First-principles data

crystal & space group & case & theory & remark & result \\
\hline
As2BeK2Rb2 & R-3m, no. 166 & (11-20)-oriented surface, d_slab = 14.2 Å & mBEEF & - & computed minimum vertical band gap 0.640 eV \\
As2Ca & P21/m, no. 11 & (010)-oriented surface, d_slab = 7.5 Å & DFT-r2SCAN & - & specific surface energy 0.7 J/m² \\
Pd5Rh & P4/mmm, no. 123 & (101)-oriented surface, d_slab = 5.3 Å & DFT-PBEsol & - & WF 5.1 eV \\
Au5InY4 & P4/mmm, no. 123 & - & DFT-PBEsol & - & formation energy from the elements -0.8 eV atom⁻¹ \\
AsCa2H & P4/nmm, no. 129 & (100)-oriented surface, d_slab = 8.7 Å & DFT-PBEsol & - & computed bandgap energy 1.2 eV \\
Cl6ReTl2 & Fm-3m, no. 225 & (111)-oriented surface, d_slab = 5.6 Å & DFT-HSE06 & not the ground state & specific surface energy 0.0 J/m² \\
AlCoCu & P21/m, no. 11 & (100)-oriented surface, d_slab = 3.8 Å & HSE03 & - & electronic density of states near the Fermi level (within about 0.2 eV) 0.433 states/eV per atom; spin polarization around the Fermi energy 2.21 %; highest spin moment of any atom 1.896 μ_B \\
MoPt5V4 & P4/mmm, no. 123 & - & DFT-r2SCAN & - & formation energy from the elements -0.6 eV atom⁻¹ \\
Pb3SSe2 & P21/m, no. 11 & - & DFT-HSE06 & - & unit-cell parameter a 7.473 angstrom; lattice parameter b 4.314 angstrom; c lattice constant 10.57 angstrom; mass density 7.910 g/cc; ⟨d_NN⟩ 3.026 angstrom; lattice parameter β (conventional cell) 90.00 degrees \\
MoNb2S8Zr & P3m1, no. 156 & - & r²SCAN+rVV10 & doubtful: a missing or small moment may come from starting with too little spin, or none & electronic density of states near the Fermi level (within about 0.4 eV) 0.426 states/eV per atom; highest spin moment of any atom 0.000 μ_B \\
C3FLa2NaO9 & P-6m2, no. 187 & Ge dopant on a C site (GeC) (site 1 of 2), on 1 of 9 sublattice sites & r²SCAN+D3(BJ)-ATM & - & computed widest DOS gap near the Fermi level E_F 4.237 eV; computed energy of the lowest unoccupied state relative to the highest occupied state 4.237 eV \\
CrF8Mn2Sr & Cmmm, no. 65 & (100)-oriented surface, d_slab = 10.5 Å & DFT-PBEsol & not the ground state & EA 3.5 eV \\
Br4I2Rb2Te & C2/m, no. 12 & - & DFT-r2SCAN & - & atomic volume 39 Å³ per atom \\
Ruddlesden–Popper O7Sr3Ti2 & - & In dopant on a Ti site (InTi), on 1 of 8 sublattice sites & DFT-PBEsol & doubtful: the moment doesn't fit the electron count, so bands are partly filled on this k-mesh & total magnetization of the cell 0.773 μ_B; highest spin moment of any atom 0.072 μ_B \\
CuGa6Sr & P4/mmm, no. 123 & neutral Ga vacancy (VGa) (next to 5 Ga), calculated in a cell of 32 atoms & optB88-vdW & - & electronic density of states near the Fermi level (within about 0.4 eV) 0.300 states/eV per atom \\
AlBN2 & R3m & - & optPBE-vdW & - & computed widest DOS gap near the Fermi level E_F 3.379 eV; computed energy of the lowest unoccupied state relative to the highest occupied state 3.379 eV \\
Bi2CoLa4 & Cmmm, no. 65 & - & DFT-HSE06 & - & formation energy from the elements -0.7 eV atom⁻¹ \\
rhombohedral KNbO3 & R3m & neutral O interstitial, 35-atom cell, from the pure elements & DFT-r2SCAN & - & defect formation enthalpy ΔH_f 1.7 eV \\
dipotassium disulfide & P-62m, no. 189 & P dopant on a S site (PS) (site 1 of 2), on 1 of 18 sublattice sites & rSCAN & - & total magnetization of the cell 1 μ_B; highest spin moment of any atom 0.241 μ_B \\
Mg3Pt2Rh & P-3m1, no. 164 & (10-10)-oriented surface, d_slab = 11.4 Å & DFT (LDA) & - & electronic density of states near the Fermi level (within about 0.2 eV) 0.405 states/eV per atom \\
In2LaPd & Cmcm, no. 63 & (001)-oriented surface, d_slab = 18.7 Å & DFT-r2SCAN & - & WF 3.9 eV \\
Ba6NPd & C2/m, no. 12 & Pb dopant on a Pd site (PbPd), Pb doping level: 16.7% & DFT-PBEsol & - & electronic density of states near the Fermi level (within about 0.4 eV) 1.076 states/eV per atom \\
Os2Si2Yb & I4/mmm, no. 139 & Ga dopant on a Si site (GaSi), on 1 of 10 sublattice sites & PET-OMat-S (machine-learned potential) & - & substitution energy E_sub 1.4 eV \\
Ca2CuFeO3S & P4/nmm, no. 129 & (100)-oriented surface, d_slab = 9.4 Å & HISS & - & highest spin moment of any atom 4.101 μ_B \\
Pd7Ni5 & - & (100) film, about 11 Å thick & DFT-PBEsol & - & unit-cell parameter a 2.677 angstrom; lattice parameter b 10.69 angstrom; ⟨d_NN⟩ 2.523 angstrom; separation of the outermost nuclei along the surface normal 9.263 angstrom \\
SrRhAs & P213 & - & DFT (LDA) & doubtful: it includes the strain energy of another functional's geometry & formation energy from the elements -0.9 eV atom⁻¹ \\
CuFe2MnTe4 & P-42m, no. 111 & - & MACE-MPA-0 (machine-learned potential) & not the ground state; doubtful: it relaxed to a cell whose proportions differ from the given one's by over 8% & atomic volume 26 Å³ per atom \\
Rh3Ru & I4/mmm, no. 139 & neutral antisite Ru on the Rh sublattice (RuRh) (site 1 of 2), supercell of 32 atoms, under rhodium-rich conditions & DFT-r2SCAN & - & defect formation enthalpy ΔH_f 0.0 eV \\
Al2NbPt3 & P4/mmm, no. 123 & (101)-oriented surface, d_slab = 10.9 Å & r²SCAN+SOC & - & electronic density of states near the Fermi level (within about 0.2 eV) 0.414 states/eV per atom \\
Al2InY5 & Fmmm, no. 69 & neutral antisite Al on the Y sublattice (AlY) (4-fold site), calculated in a cell of 32 atoms & DFT-r2SCAN & - & mean outward relaxation of the nearest neighbours around the defect -0.020 angstrom; maximum atomic displacement in the host lattice 0.116 angstrom \\
CoSi3Zr & Cmmm, no. 65 & (100)-oriented surface, d_slab = 5.7 Å & DFT-PBEsol & - & electronic density of states near the Fermi level (within about 0.2 eV) 0.791 states/eV per atom \\
Gd3O6Y & R-3, no. 148 & Lu dopant on an Y site (LuY) (site 2 of 2), on 1 of 4 sublattice sites & DFT-PBEsol & - & substitution energy E_sub 0.1 eV \\